a-SiO₂ with a surface OH coverage of 4.1 per nm², reaction O-[C3H9Si]* + MoO2Cl2 → O-MoO2Cl* + [C3H9Si]Cl at a full inhibitor layer of (dimethylamino)trimethylsilane (bound by SiMe3(NMe2) + H* → SiC3H9* + C2H7N; 2.8 per nm²), less one molecule per cell,, 1.45 nm² of surface per supercell / rev-vdW-DF2//r2SCAN+rVV10 (remark: not checked against measurements; one patch of a glass that a learned potential made; the slab has a lower form) / energy of the transition state with respect to the separated reactants 1.13 eV / activation barrier from the adsorbed state 1.48 eV / ΔE, separated reactants → adsorbed products -0.17 eV / ΔEr for non-interacting reactants going to non-interacting products 0.35 eV